Computed values

Task: estimate the GW (G0W0@PBE) result for lutetium tantalate (LuTaO4) [P-4m2, no. 115] (remark: doubtful).
Answer: computed smallest direct gap 3.256 eV

Task: estimate the r2SCAN0 result for Ba2ZrTiO6 [I4mm, no. 107] (in the unit cell of Pb2ZrTiO6).
Answer: computed smallest direct gap 5.057 eV

Q: What does GW (G0W0@PBE) give for In2GaYN4 [Pm, no. 6] (+1% axial strain in the [001] direction)?
A: The computed smallest direct gap is 1.197 eV.

Task: estimate the PBEsol result for Y3AlO6 [R3, no. 146] (-3.6% strain along [11-20], no Poisson relaxation).
Answer: computed smallest direct gap 4.947 eV